Calculated properties

[HSE06 on r²SCAN geometries] amorphous indium gallium zinc oxide with an atomic ratio of In:Ga:Zn = 2:2:1, Ga atom (with a share of the trapped electrons; neighbours O at 1.95, 2.03 and 2.03 Å; nearest metal Zn at 2.50 Å; 2.89 Å from the defect) at interstitial H (charge -1; as a hydroxyl; nearest metals Zn at 2.5 Å, In at 2.7 Å, In at 2.8 Å, Ga at 2.9 Å and Zn at 2.9 Å) (remark: such values missed their lab check; a learned potential made the glass; it may ionize in a larger cell; metals trap two of the electrons, and in HSE06 such forms are almost never as stable as charge +1; includes a lasting rearrangement of the glass): quadrupole coupling C_Q of ⁷¹Ga = -23.7 MHz, field-gradient asymmetry η = 0.77